Formula	Case	Theory	Remark	Ru 3d5/2 core-level binding energy relative to E_F (calibrated against one experimental peak) [eV]	Ru 3d5/2 BE shift from the substrate signal [eV]
bare Ru(0001)	surface Ru atom (bonded to 9 Ru, and to Br of the adsorbate; level with the adsorbate-free surface's top heavy atom; one of 3 alike) beside reacted HBr (split into Br (on Ru) and H (on Ru)), coverage 0.99 per nm²	RPBE ΔSCF on r²SCAN+rVV10 geometries	other products may be lower	279.68	-0.31